Simulation summary

compound	system	theory	remark	result
Ru(PhEt)(chd) adsorbed on Ru(10-15) precovered with 1.2 PhEt per nm²	1.69 nm² cell, PhEt: ethylbenzene, chd: 1,3-cyclohexadiene	RPBE//rev-vdW-DF2	the same calculation in rev-vdW-DF2 missed its lab check on clean surfaces; an adsorbate's ring lies on the surface, and has nearly left its metal	binding energy to the surface (negative if bound) -1.57 eV
CH3OH on Mo(321) with 6.3 preadsorbed Br atoms per nm²	surface cell area 1.11 nm²	r2SCAN+rVV10//rev-vdW-DF2	the same calculation in rev-vdW-DF2 missed its lab check on clean surfaces	binding energy to the surface (negative if bound) -0.95 eV; E_ads − E_ads(clean surface), positive if weaker 0.25 eV